Computed values

Q: What does PET-OMat-S (machine-learned potential) give for beta-Sn (I41/amd) (under uniaxial strain of -3.6% in the [100] direction) (remark: without LO-TO splitting)?
A: The highest zone-center phonon frequency is 114 cm⁻¹.
Experiment gives Sn (β-Sn, I41/amd) a highest zone-centre phonon of 126.6 cm⁻¹ (Γ5 mode, zero-pressure value of fit to pressure data, Raman spectroscopy).

Task: estimate the GGA-PBEsol result for Sn8S3SeTe4 (R-3m) (remark: without LO-TO splitting).
Answer: highest zone-center phonon frequency 156 cm⁻¹

Q: What does r²SCAN give for In7NAs6 (R3m) (remark: without LO-TO splitting)?
A: The highest zone-center phonon frequency is 497 cm⁻¹.

Q: What does SG4 give for Rb2SeBr4 (I4/mmm) (+2% (110) biaxial strain) (remark: without LO-TO splitting)?
A: The highest zone-center phonon frequency is 183 cm⁻¹.